| Compound | Case | Method | Remark | QTAIM charge of H [e] |
|---|---|---|---|---|
| a-Sn-Zn-O (Sn:Zn = 1:2) containing an H_i defect | charge 0, with H bonded to Zn at 1.79 Å, Zn at 1.80 Å, and 2.19 Å from the nearest O | r2SCAN | a learned potential made the glass | -0.17 |